1. MgZr4C2Bi (P-6m2, no. 187): r²SCAN interband ε2 (3 eV) 10, interband ε2 (5 eV) 11
2. MgNi6Ge6 (P6/mmm, no. 191): r²SCAN states at the Fermi level per eV per atom of its element (Ni 3d) 0.67, states at the Fermi level per eV per atom of its element (Ge 4s) 0.11, states at the Fermi level per eV per atom of its element (Ge 4p) 0.35
3. ordered GaAs0.75P0.25 (P-43m, no. 215): r²SCAN mean Bader charge (Ga) 0.80 e, mean Bader charge (As) -0.77 e, mean Bader charge (P) -0.89 e
4. PbV2Cl6 (P-31m, no. 162): r2SCAN+U+rVV10 mean Bader basin volume (Pb) 24.2 Å³, mean Bader basin volume (V) 11.3 Å³, mean Bader basin volume (Cl) 29.0 Å³
5. oxygen (Fmmm, no. 69): r2SCAN+rVV10 nearest neighbours (O–O) 1.21 Å
6. AgNb2Se4S2 (C2/m): r2SCAN+rVV10 bulk modulus 40 GPa
7. NaLiPbF6 (P-31c, no. 163): r2SCAN shifted to the HSE06 gap refractive index at long wavelengths 1.50, electronic permittivity 2.24, refractive index at 589 nm 1.51, birefringence at long wavelengths 0.038, birefringence at 589 nm 0.041, Abbe number 45
8. Mg8Pd2Ga (Cm, no. 8): r²SCAN reflectance (450 nm) 73 %, reflectance (550 nm) 76 %, reflectance (633 nm) 75 %, reflectance (650 nm) 74 %